Computed values

HCl adsorbed on bare Nb(110) (coverage 0.81 per nm², intact) was studied in r2SCAN+rVV10 (remark: at best metastable, as a reacted form is lower in r2SCAN+rVV10), where its length of the shortest adsorbate-to-surface Cl-Nb bond equals 2.75 Å and its largest-magnitude change in Cl-H bond length on adsorption (signed) equals 0.017 Å.